Simulation summary

HfZrRuCo in F-43m / r2SCAN / lattice constant a: 6.441 Å / density: 10.68 g/cm³ / mean distance to the nearest neighbour: 2.789 Å / shortest distance between two atoms: 2.789 Å
Hg3ZnS4 in Cm, (010) surface, 8.1 Å film / PBEsol / electron affinity: 4.7 eV
Rb5CuSb2 in R-3m / PET-OMat-S+D3(BJ) (machine-learned potential) / energy of formation: -0.3 eV per atom
D03 Fe3Ga, substitutional Mg impurity at the Ga site (MgGa), 1-in-8 replacement / PBEsol+DMFT / largest lasting moment of a d shell in the paramagnet: 2.332 μB / largest instantaneous moment of a d shell: 2.617 μB
Ag7Cu3 in P4/mmm, (101) surface, 8.4 Å film / SOGGA / work function: 4.3 eV
InSe in Pmmn, Pb substituting for In (6-fold site), 1 in 12 / HISS / density of states within about 0.4 eV of the Fermi level: 0.129 states/eV per atom
ordered Cd0.4Hg0.6Te in Imm2 / Stillinger-Weber (force field) / volume: 34 Å³ per atom
Ti2CSb in R-3m, substitutional B impurity at the C site (BC), 1-in-7 replacement / HSEsol / density of states within about 0.4 eV of the Fermi level: 0.603 states/eV per atom
ZnMoO4 in C2/c, sheet, 2 layers / r2SCAN+rVV10 / electron affinity: 4.9 eV
CaNiIn2 in Cmcm, (001) surface, 15.0 Å film / MACE-MPA-0 (machine-learned potential) / surface energy: 0.9 J/m²
ordered In0.75Ga0.25Se in Pm, two-dimensional structure, number of layers: 1 / rev-vdW-DF2 (remark: doubtful) / ionization potential: 6.2 eV
ordered La4Ge2.5Sn0.5 in I-4, substitutional Si impurity at the Ge site (SiGe) (site 1 of 2), 1-in-10 replacement / r2SCAN+SOC / substitution energy: 0.5 eV